a search for hops corrected in HSE06 (with a learned potential, which alone relaxed some or all structures) gives Fe2O3 (Ia-3) (ion: O, by: vacancy, directions: 1) an E_m(V_O) along the lowest-barrier path (HSE06) of 0.76 eV. r²SCAN predicts that cubic Si15C12N4 (I-43m, no. 217) has a formation energy from the elements of -0.47 eV per atom. DD-r2SCANH with spin-orbit coupling gives Cd6Te5S (P-421m) a calculated band gap of 1.59 eV. HSE06 gives trigonal Ca3Al3Ge2TaO14 (P321, no. 150) a cell volume per atom of 12.3 Å³ per atom. r2SCAN+rVV10 gives monoclinic KTe4 (P2_1/c, no. 14) a cell volume per atom of 38.1 Å³ per atom. r²SCAN gives hexagonal Ti2MoC3 (P6_3/mmc, no. 194) an incompressibility of 299 GPa. r2SCAN+rVV10 predicts that the (001) surface of CaLa3Ga4 (Pmmn) (another cut) has a surface formation energy of 0.69 J m-2. r²SCAN predicts that a (103) slab of tetragonal SrB2C2 (I4/mcm, no. 140) (remark: may be polar) has a surface formation energy of 1.40 J m-2.